DFT results

rev-vdW-DF2 gives monoclinic potassium chloride (KCl5) [No. 8] a density of 2.01 g/cc and an energy above the lowest-energy combination of other phases of 32 meV atom⁻¹.
r2SCAN+rVV10 gives Ruddlesden-Popper SrLa2Al2O7 [No. 139] a density of 6.14 g/cc, an energy above the lowest-energy combination of other phases of 7 meV atom⁻¹ and a cohesive energy of 6.74 eV atom⁻¹.
r2SCAN+rVV10 gives orthorhombic strontium calcium magnesium arsenide (SrCaMgAs2) [No. 36] a density of 3.81 g/cc, an energy above the lowest-energy combination of other phases of -23 meV atom⁻¹ and a cohesive energy of 3.72 eV atom⁻¹.
r2SCAN+U gives triclinic Li2Mn3Si2O8 [No. 1] a density of 3.24 g/cc and an energy above the lowest-energy combination of other phases of 52 meV atom⁻¹.
r2SCAN+U predicts that olivine-type LiNiPO4 has a density of 3.88 g/cc and an energy above the lowest-energy combination of other phases of -14 meV atom⁻¹.
r2SCAN predicts that orthorhombic cerium silicide (CeSi) [No. 62] has a density of 5.71 g/cc, an energy above the lowest-energy combination of other phases of 11 meV atom⁻¹, a cohesive energy of 5.06 eV atom⁻¹ and a density of states at the Fermi level of 1.15 per eV per atom. In experiments on CeSi (Pnma), the density is 5.67 g/cm³ (X-ray density).
r2SCAN+rVV10 predicts that tetragonal copper mercury tin telluride (Cu2HgSnTe4) [No. 121] has a density of 6.67 g/cc, an energy above the lowest-energy combination of other phases of 2 meV atom⁻¹ and a cohesive energy of 2.95 eV atom⁻¹. When it is measured, the density is 6.66 g/cm³ (tetragonal, directly measured density).
r2SCAN+rVV10 gives trigonal ZrSeS [No. 156] a density of 4.62 g/cc, an energy above the lowest-energy combination of other phases of 0 meV atom⁻¹ and a cohesive energy of 5.60 eV atom⁻¹.
r2SCAN predicts that tetragonal potassium cadmium zinc fluoride (K2CdZnF6) [No. 123] has a density of 4.09 g/cc, an energy above the lowest-energy combination of other phases of 21 meV atom⁻¹ and a cohesive energy of 3.70 eV atom⁻¹.
PBEsol predicts that trigonal Tl2SnSb2Se6 [No. 162] has a density of 6.53 g/cc, an energy above the lowest-energy combination of other phases of 32 meV atom⁻¹ and a density of states at the Fermi level of 0.20 per eV per atom.
r2SCAN gives orthorhombic sodium magnesium vanadium oxide (NaMgVO4) [No. 63] a density of 3.25 g/cc, an energy above the lowest-energy combination of other phases of 6 meV atom⁻¹ and a cohesive energy of 5.35 eV atom⁻¹.
r2SCAN gives double perovskite LiLa2SbO6 a density of 6.48 g/cc, an energy above the lowest-energy combination of other phases of -11 meV atom⁻¹ and a cohesive energy of 5.77 eV atom⁻¹.
r2SCAN predicts that Li2ZnGeS4 [I-42m] has a density of 2.95 g/cc, an energy above the lowest-energy combination of other phases of 20 meV atom⁻¹ and a cohesive energy of 3.56 eV atom⁻¹. When Li2ZnGeS4 (α, orthorhombic) is measured, the density is 2.922 g/cm³ (X-ray density).
r2SCAN predicts that monoclinic Ba2Sr(BO3)2 [No. 12] has a density of 4.93 g/cc, an energy above the lowest-energy combination of other phases of -2 meV atom⁻¹ and a cohesive energy of 6.26 eV atom⁻¹.
r2SCAN+rVV10 gives orthorhombic BaZnOSe [No. 63] a density of 6.02 g/cc, an energy above the lowest-energy combination of other phases of 6 meV atom⁻¹ and a cohesive energy of 4.39 eV atom⁻¹.
r2SCAN+rVV10 gives monoclinic hafnium molybdenum antimonide (HfMoSb4) [No. 8] a density of 9.22 g/cc, an energy above the lowest-energy combination of other phases of -5 meV atom⁻¹, a cohesive energy of 4.23 eV atom⁻¹ and a density of states at the Fermi level of 0.08 per eV per atom.